Calculated properties

AlInO5Sn (P-1); r2SCAN+rVV10; magnetic moment per atom 0.00 μ_B/atom
BaSe4V (P-1); r2SCAN; volume 26.2 A^3/atom
As2MgSn2 (R-3m); r2SCAN; shear modulus G 31 GPa; Young's modulus of elasticity 77 GPa
CrBi3As (P-1); r2SCAN+rVV10; magnetic moment per atom 0.00 μ_B/atom
RuS3Ti (Pna21); r2SCAN+rVV10; formation enthalpy -1.07 eV/atom
BaK5Nb6O18 (Immm); r2SCAN; mass per unit volume 5.04 g/cm³; energy relative to the most stable decomposition products 1 meV atom⁻¹; cohesive energy (E_coh) 6.05 eV/atom; total DOS at the Fermi energy 0.14 per eV per atom
CaGa2Si2 (P-3m1), treated as non-magnetic; r2SCAN; volume 20.9 A^3/atom
Cd6CsTe8Tl3(0001) slab (P-3m1); r2SCAN+rVV10; γ_surf 0.30 J m⁻²
LaNbO6Pt (P21/c); r2SCAN; theoretical energy gap 1.59 eV
Bi2NiO5 (P-1); r2SCAN+U+rVV10; formation enthalpy -1.17 eV/atom
S4SnTe (P2/m); r2SCAN+rVV10; volume 23.9 A^3/atom
Au2O6Os (P-1), treated as non-magnetic; r2SCAN; mass per unit volume 7.99 g/cm³; cohesive energy (E_coh) 4.07 eV/atom